Simulation summary

Within r²SCAN+D3(BJ), antimony arsenide (SbAs) (Pmma, orthorhombic) (Pmma chemical order, 67% hetero-pairs) is found to have a density of 6.332 g/cm³ and a mean distance to the nearest neighbour of 2.671 Å. As measured, SbAs (allemontite, R-3m) has a density of 6 g/cm³. Within rVV10, TaPt3S3Se5 (P3m1, trigonal) is found to have a density of 8.105 g/cm³, a mean distance to the nearest neighbour of 2.526 Å, a lattice constant a of 3.673 Å, a lattice constant c of 22.04 Å and a mean distance from the Ta site to its 6 nearest neighbours of 2.659 Å. Within PBEsol, WNbCN (P4/mmm, tetragonal) is found to have a density of 12.04 g/cm³, a mean distance to the nearest neighbour of 2.172 Å, a lattice constant a of 3.101 Å, a lattice constant c of 4.343 Å and a mean distance from the W site to its 6 nearest neighbours of 2.186 Å. Na6O2ClBr (Cmmm, orthorhombic) was studied in r2SCAN, where its density equals 2.604 g/cm³, its mean distance to the nearest neighbour equals 2.423 Å, its lattice constant a equals 8.994 Å, its lattice constant b equals 9.007 Å, its lattice constant c equals 4.492 Å and its mean distance from the Na site to its 2 nearest neighbours equals 2.250 Å. Within r²SCAN+D3(BJ), Zr3Nb2Se10 (C2/m, monoclinic) is found to have a density of 5.777 g/cm³, a mean distance to the nearest neighbour of 2.636 Å, a lattice constant a of 13.89 Å, a lattice constant b of 3.658 Å, a lattice constant c of 14.13 Å and a β of the conventional cell of 90.98 °. Within HSE06, Pb3Y2MoO9 (P-3m1) is found to have a density of 7.665 g/cm³, a mean distance to the nearest neighbour of 2.151 Å, a lattice constant a of 6.044 Å, a lattice constant c of 7.118 Å and a mean distance from the Pb site to its 12 nearest neighbours of 2.991 Å. Pt3PdCo4 (P4mm, tetragonal) was studied in PBEsol, where its density equals 15.02 g/cm³, its mean distance to the nearest neighbour equals 2.552 Å, its lattice constant a equals 2.660 Å, its lattice constant c equals 14.50 Å and its mean distance from the Co site to its 12 nearest neighbours equals 2.595 Å. Dy3Li3Si2Ge (P-62m) was studied in PBEsol, where its density equals 5.983 g/cm³, its mean distance to the nearest neighbour equals 2.777 Å, its lattice constant a equals 6.940 Å, its lattice constant c equals 4.239 Å and its mean distance from the Li site to its 12 nearest neighbours equals 3.008 Å. C4N5Te3 (P-1) was studied in r²SCAN+D3(BJ), where its density equals 4.230 g/cm³, its mean distance to the nearest neighbour equals 1.536 Å, its lattice constant a equals 4.390 Å, its lattice constant b equals 9.083 Å, its lattice constant c equals 10.22 Å and its mean distance from the Te site to its 2 nearest neighbours equals 2.025 Å. Within r2SCAN, Ga6AlSb3As4 (Imm2) is found to have a density of 5.202 g/cm³, a mean distance to the nearest neighbour of 2.526 Å, a lattice constant a of 4.160 Å, a lattice constant b of 4.161 Å, a lattice constant c of 40.96 Å and a mean distance from the Sb site to its 4 nearest neighbours of 2.614 Å. Mg2AgAlS4 (Ama2, orthorhombic) was studied in HSE06, where its density equals 2.934 g/cm³, its mean distance to the nearest neighbour equals 2.329 Å, its lattice constant a equals 7.906 Å, its lattice constant b equals 7.873 Å and its lattice constant c equals 11.34 Å. Ga5PAs4 (R-3m, rhombohedral) was studied in r2SCAN, where its density equals 6.109 g/cm³, its mean distance to the nearest neighbour equals 2.618 Å, its lattice constant a equals 3.716 Å, its lattice constant c equals 46.31 Å and its mean distance from the Ga site to its 6 nearest neighbours equals 2.644 Å. Within r2SCAN, B2 CaHg is found to have a density of 7.552 g/cm³, a mean distance to the nearest neighbour of 3.251 Å, a lattice constant a of 3.754 Å and a mean distance from the Hg site to its 8 nearest neighbours of 3.251 Å. When it is measured, a = 3.758 Å (CsCl type). Within r2SCAN, NbTaC2 (P3m1, trigonal) is found to have a density of 8.823 g/cm³, a mean distance to the nearest neighbour of 2.083 Å, a lattice constant a of 3.422 Å, a lattice constant c of 22.11 Å and a mean distance from the Ta site to its 4 nearest neighbours of 2.085 Å. Within r²SCAN+D3(BJ), CGa4Cl6O (R3m, rhombohedral) (at a pressure of 1 GPa) is found to have a density of 3.009 g/cm³, a mean distance to the nearest neighbour of 1.983 Å and a mean distance from the Ga site to its first shell of neighbours of 2.230 Å. Within r2SCAN, Pd2Pt2Si (Cmmm, orthorhombic) is found to have a density of 13.65 g/cm³, a mean distance to the nearest neighbour of 2.428 Å, a lattice constant a of 3.891 Å, a lattice constant b of 9.982 Å, a lattice constant c of 3.952 Å and a mean distance from the Pt site to its 11 nearest neighbours of 2.759 Å. CrRh3 (Pm-3m, cubic) (+2% (001) biaxial strain) was studied in PBEsol, where its density equals 11.20 g/cm³, its mean distance to the nearest neighbour equals 2.649 Å, its shortest distance from Rh to its first shell of neighbours equals 2.649 Å, its longest distance from Rh to its first shell of neighbours equals 2.697 Å and its strain normal to the (001) plane equals -1.654 %. Within r2SCAN, Ta8Ru3Cu (P4/mmm) is found to have a density of 15.34 g/cm³, a mean distance to the nearest neighbour of 2.741 Å, a lattice constant a of 3.189 Å, a lattice constant c of 19.30 Å and a mean distance from the Cu site to its 8 nearest neighbours of 2.695 Å. CoAgSn6 (R-3, rhombohedral) was studied in PBEsol, where its density equals 7.740 g/cm³, its mean distance to the nearest neighbour equals 2.522 Å, its lattice constant a equals 6.350 Å, its lattice constant c equals 16.20 Å and its mean distance from the Ag site to its 6 nearest neighbours equals 2.831 Å. Within HSE06, Au2InAlSSe3 (P1, triclinic) is found to have a density of 6.364 g/cm³, a mean distance to the nearest neighbour of 2.383 Å, a lattice constant a of 6.407 Å, a lattice constant b of 6.440 Å, a lattice constant c of 6.775 Å and a mean distance from the Au site to its 4 nearest neighbours of 2.797 Å. Within r2SCAN, Y3Ga2PbGe (Cm, monoclinic) is found to have a density of 6.821 g/cm³, a mean distance to the nearest neighbour of 2.743 Å, a lattice constant a of 11.07 Å, a lattice constant b of 4.253 Å, a lattice constant c of 7.772 Å and a β of the conventional cell of 114.1 °. Within r²SCAN+rVV10, TaNbHf2Se6Te2 (P3m1, trigonal) is found to have a density of 7.555 g/cm³, a mean distance to the nearest neighbour of 2.666 Å, a lattice constant a of 3.672 Å, a lattice constant c of 51.20 Å and a mean distance from the Hf site to its 6 nearest neighbours of 2.653 Å. GeSn6C (Amm2) was studied in r2SCAN, where its density equals 5.837 g/cm³, its mean distance to the nearest neighbour equals 2.500 Å, its lattice constant a equals 4.273 Å, its lattice constant b equals 8.585 Å, its lattice constant c equals 12.36 Å and its mean distance from the Sn site to its first shell of neighbours equals 2.658 Å. Within PBEsol, Mn4Fe3Ni (I4/mmm, tetragonal) is found to have a density of 8.478 g/cm³, a mean distance to the nearest neighbour of 2.410 Å, a lattice constant a of 3.954 Å, a lattice constant c of 11.18 Å and a mean distance from the Fe site to its 8 nearest neighbours of 2.416 Å.